First-principles data

At the LAK on r²SCAN geometries level, an O atom (bonded to 3 In and 1 Zn at 2.10 to 2.24 Å) in amorphous indium gallium zinc oxide with an atomic ratio of In:Ga:Zn = 3:1:1 (non-defective cell, melt-quench realization 5) (remark: such values missed their lab check; a learned potential made the glass) shows a ¹⁷O C_Q of -1.75 MHz.